DFT results

GeSSe [P3m1]
functional: PET-OMat-S+D3(BJ) (machine-learned potential)
modulus of rigidity (Hill average): 16.97 GPa
E_VRH: 44.08 GPa
c11: 113.0 GPa
c12: 44.49 GPa
c13: 17.61 GPa
c33: 28.90 GPa

CoNi₅Cu₂ [Pm, monoclinic]
functional: PET-OMat-S (machine-learned potential)
modulus of rigidity (Hill average): 82.25 GPa
E_VRH: 215.2 GPa
highest Γ-point phonon frequency of the simulation cell: 292.8 1/cm
mixing enthalpy with respect to R3̄m Ni₃Cu and R3̄m Co₃Cu: 4.627 meV per atom

ZrSe₂ (zirconium(IV) selenide) [P3̄m1, trigonal]
functional: PET-OMat-S+D3(BJ) (machine-learned potential)
modulus of rigidity (Hill average): 29.36 GPa
E_VRH: 71.19 GPa
c11: 111.9 GPa
c12: 23.42 GPa
c13: 14.40 GPa
c33: 61.15 GPa

Mg₂Zn₂SiGeO₈ [Imm2, orthorhombic]
functional: rigid-ion Morse (force field)
modulus of rigidity (Hill average): 91.69 GPa
E_VRH: 235.2 GPa
highest Γ-point phonon frequency of the simulation cell: 902.0 1/cm
mixing enthalpy with respect to Imma MgZnSiO₄ and Imma MgZnGeO₄: 4.854 meV per atom
ν_H: 0.283
aggregate compressional wave velocity V_P: 7.862 km s⁻¹

Hf₂Zr₆C₃N₅ [C2, monoclinic]
functional: PET-MAD-S 1.6 (machine-learned potential)
modulus of rigidity (Hill average): 156.2 GPa
E_VRH: 375.2 GPa
highest Γ-point phonon frequency of the simulation cell: 600.2 1/cm
mixing enthalpy with respect to I4/mmm HfZr₃N₄ and I4/mmm HfZr₃C₄: -66.38 meV per atom

Si₃Ge₉N₁₆ [P1, triclinic]
functional: SevenNet-l3i5 (machine-learned potential)
modulus of rigidity (Hill average): 91.52 GPa
E_VRH: 232.9 GPa
ν_H: 0.273

CuAu-ordered Ga₂AsP
functional: PET-OMAD-S (machine-learned potential)
modulus of rigidity (Hill average): 40.87 GPa
E_VRH: 103.0 GPa
mixing enthalpy with respect to F4̄3m GaP and F4̄3m GaAs: 6.080 meV per atom
ν_H: 0.260
aggregate compressional wave velocity V_P: 5.139 km s⁻¹
aggregate shear-wave velocity V_S: 2.928 km s⁻¹

Sc4AlN5 [C2/m]
functional: PET-OMat-S (machine-learned potential)
modulus of rigidity (Hill average): 143.7 GPa
E_VRH: 347.6 GPa
ν_H: 0.209
aggregate compressional wave velocity V_P: 9.658 km s⁻¹
aggregate shear-wave velocity V_S: 5.857 km s⁻¹
Debye temperature derived from elastic moduli: 867.2 K

Ga2TeS [R3m]
functional: PET-OMat-S+D3(BJ) (machine-learned potential)
modulus of rigidity (Hill average): 16.03 GPa
E_VRH: 40.48 GPa
c11: 80.92 GPa
c12: 21.60 GPa
c13: 9.68 GPa
c33: 36.10 GPa

Mg3Zn4S3Se4 [Imm2]
functional: PET-OMAD-S (machine-learned potential)
modulus of rigidity (Hill average): 22.51 GPa
E_VRH: 59.95 GPa

Rb₂SnI₆ (rubidium hexaiodostannate(IV)) [Fm3̄m, cubic]
functional: LDA
remark: doubtful
modulus of rigidity (Hill average): 4.69 GPa
E_VRH: 12.89 GPa
c11: 18.77 GPa
c12: 16.31 GPa
c44: 10.45 GPa
ν_H: 0.375

MgCuO₂ [P2₁/m, monoclinic]
functional: MACE-MPA-0+D3(BJ) (machine-learned potential)
modulus of rigidity (Hill average): 72.17 GPa
E_VRH: 182.4 GPa
ν_H: 0.264

La₂Al₃Ru [R3̄m, rhombohedral]
functional: PET-OMat-S (machine-learned potential)
modulus of rigidity (Hill average): 34.41 GPa
E_VRH: 89.69 GPa
highest Γ-point phonon frequency of the simulation cell: 286.6 1/cm
mixing enthalpy with respect to Fd3̄m LaRu₂ and Fd3̄m LaAl₂: -50.93 meV per atom
ν_H: 0.303
aggregate compressional wave velocity V_P: 4.481 km s⁻¹

HfSn₂S₆ [C2/m, monoclinic]
functional: PET-OMAD-S+D3(BJ) (machine-learned potential)
modulus of rigidity (Hill average): 25.82 GPa
E_VRH: 64.22 GPa
ν_H: 0.244

CoAg₃ [Pm3̄m, cubic]
functional: MACE-MPA-0 (machine-learned potential)
remark: not the ground state
modulus of rigidity (Hill average): 35.52 GPa
E_VRH: 95.29 GPa
highest Γ-point phonon frequency of the simulation cell: 165.3 1/cm
ΔE_mix vs. Fm3̄m Ag and Fm3̄m Co: 347.4 meV per atom
ν_H: 0.341
aggregate compressional wave velocity V_P: 3.913 km s⁻¹

Mg₃ZnO₄ [Pm3̄m, cubic]
functional: rigid-ion Morse (force field)
modulus of rigidity (Hill average): 103.5 GPa
E_VRH: 258.8 GPa
mixing enthalpy with respect to Fm3̄m ZnO and Fm3̄m MgO: 2.529 meV per atom
ν_H: 0.251
aggregate compressional wave velocity V_P: 8.346 km s⁻¹
aggregate shear-wave velocity V_S: 4.815 km s⁻¹

In₄Se₃S [P3m1, trigonal]
functional: PET-OMat-S+D3(BJ) (machine-learned potential)
modulus of rigidity (Hill average): 11.46 GPa
E_VRH: 30.16 GPa
c11: 60.17 GPa
c12: 20.72 GPa
c13: 13.11 GPa
c33: 38.90 GPa

PdPt₃S₄ [Fmmm, orthorhombic]
functional: MACE-MPA-0 (machine-learned potential)
modulus of rigidity (Hill average): 26.77 GPa
E_VRH: 74.40 GPa
highest Γ-point phonon frequency of the simulation cell: 391.8 1/cm
mixing enthalpy with respect to P42/mmc PtS and P42/mmc PdS: -11.09 meV per atom
ν_H: 0.390
aggregate compressional wave velocity V_P: 4.084 km s⁻¹

GeBi₂Te₄ [R3m, rhombohedral]
functional: rVV10
modulus of rigidity (Hill average): 19.97 GPa
E_VRH: 50.08 GPa
c11: 68.23 GPa
c12: 19.49 GPa

Si (elemental silicon)
functional: GGA-PBEsol
modulus of rigidity (Hill average): 61.60 GPa
E_VRH: 151.6 GPa
c11: 156.4 GPa
c12: 62.42 GPa
c44: 73.84 GPa
ν_H: 0.231
experiment: shear modulus 67 GPa (diamond, 298 K, in the (111) plane), Young's modulus 170 GPa, C11 166 GPa (cubic, single crystal, 298 K), C12 63.93 GPa (diamond, 298 K, p-type, 410 ohm cm, ultrasound), C44 79.6 GPa (cubic, single crystal, 298 K), Poisson's ratio 0.223 (isotropic aggregate from single-crystal elastic data)

Na₅LiCl₄Br₂ [C2, monoclinic]
functional: PET-MAD-S 1.6 (machine-learned potential)
modulus of rigidity (Hill average): 14.77 GPa
E_VRH: 37.28 GPa
highest Γ-point phonon frequency of the simulation cell: 246.7 1/cm
mixing enthalpy with respect to Immm Li₃Cl₂Br and Immm Na₃Cl₂Br: 8.677 meV per atom
ν_H: 0.262
aggregate compressional wave velocity V_P: 4.205 km s⁻¹

Bi₂Sb₂Se₃Te₃ [Cm, monoclinic]
functional: PET-OMat-S (machine-learned potential)
modulus of rigidity (Hill average): 9.13 GPa
E_VRH: 22.55 GPa
ν_H: 0.235
aggregate compressional wave velocity V_P: 2.037 km s⁻¹
aggregate shear-wave velocity V_S: 1.199 km s⁻¹
Debye temperature derived from elastic moduli: 122.7 K

Li4Ta3NbO12 [R3]
functional: MACE-MPA-0+D3(BJ) (machine-learned potential)
modulus of rigidity (Hill average): 83.28 GPa
E_VRH: 204.3 GPa
highest Γ-point phonon frequency of the simulation cell: 899.8 1/cm
mixing enthalpy with respect to R3c LiTaO₃ and R3c LiNbO₃: -4.242 meV per atom
ν_H: 0.226
aggregate compressional wave velocity V_P: 5.930 km s⁻¹

Na₂TaNbO₆ [Fm3̄m, cubic]
functional: MACE-MPA-0+D3(BJ) (machine-learned potential)
modulus of rigidity (Hill average): 101.0 GPa
E_VRH: 256.9 GPa
c11: 412.5 GPa
c12: 76.01 GPa
c44: 70.81 GPa
highest Γ-point phonon frequency of the simulation cell: 955.4 1/cm

Al₄P₂AsSb [Cm, monoclinic]
functional: PET-OMAD-S+D3(BJ) (machine-learned potential)
modulus of rigidity (Hill average): 33.45 GPa
E_VRH: 87.03 GPa
ν_H: 0.301
empirically estimated Vickers hardness: 5.050 GPa
aggregate compressional wave velocity V_P: 5.874 km s⁻¹
aggregate shear-wave velocity V_S: 3.134 km s⁻¹

rock-salt SnSe [Fm-3m]
functional: PET-OMAD-S (machine-learned potential)
modulus of rigidity (Hill average): 22.42 GPa
E_VRH: 59.40 GPa
c11: 136.3 GPa
c12: 16.61 GPa
c44: 9.94 GPa
ν_H: 0.325
experiment: SnSe (Pnma): shear modulus 9.7 GPa (ultrasonic pulse echo); SnSe (α, Pnma): Young's modulus 39 GPa, Poisson's ratio 0.22

InGaN₂ [P4̄m2, tetragonal]
functional: GFN1-xTB (tight binding)
modulus of rigidity (Hill average): 39.79 GPa
E_VRH: 103.6 GPa
mixing enthalpy with respect to F4̄3m InN and F4̄3m GaN: -63.44 meV per atom
ν_H: 0.303
aggregate compressional wave velocity V_P: 4.860 km s⁻¹
aggregate shear-wave velocity V_S: 2.586 km s⁻¹

CuAg₃Br₄ [P4̄3m, cubic]
functional: PET-MAD-S 1.6+D3(BJ) (machine-learned potential)
modulus of rigidity (Hill average): 2.66 GPa
E_VRH: 7.81 GPa
highest Γ-point phonon frequency of the simulation cell: 163.5 1/cm
mixing enthalpy with respect to F4̄3m AgBr and F4̄3m CuBr: -0.145 meV per atom
ν_H: 0.466
aggregate compressional wave velocity V_P: 2.787 km s⁻¹

Cd₄S₂TeSe [Pm, monoclinic]
functional: PET-OMAD-S (machine-learned potential)
modulus of rigidity (Hill average): 15.90 GPa
E_VRH: 43.29 GPa
highest Γ-point phonon frequency of the simulation cell: 271.2 1/cm
mixing enthalpy with respect to Pmn21 Cd₂SSe and Pmn21 Cd₂STe: 3.780 meV per atom
ν_H: 0.361
aggregate compressional wave velocity V_P: 3.681 km s⁻¹

Mg2ZnCd3O6 [Cm]
functional: SevenNet-l3i5 (machine-learned potential)
modulus of rigidity (Hill average): 27.96 GPa
E_VRH: 76.96 GPa
highest Γ-point phonon frequency of the simulation cell: 557.9 1/cm
mixing enthalpy with respect to P3m1 MgZn₂O₃ and P3m1 MgCd₂O₃: 9.512 meV per atom
ν_H: 0.376
aggregate compressional wave velocity V_P: 5.220 km s⁻¹

NaLiMgC₂O₆ [R3, rhombohedral]
functional: SevenNet-0 (machine-learned potential)
modulus of rigidity (Hill average): 26.30 GPa
E_VRH: 63.82 GPa
highest Γ-point phonon frequency of the simulation cell: 1390 1/cm
ν_H: 0.213
aggregate compressional wave velocity V_P: 5.394 km s⁻¹
aggregate shear-wave velocity V_S: 3.256 km s⁻¹

CsKAg4Cl4IBr [Pm]
functional: GGA-PBEsol
modulus of rigidity (Hill average): 3.35 GPa
E_VRH: 9.05 GPa
highest Γ-point phonon frequency of the simulation cell: 223.2 1/cm
ν_H: 0.350
aggregate compressional wave velocity V_P: 1.826 km s⁻¹
aggregate shear-wave velocity V_S: 0.877 km s⁻¹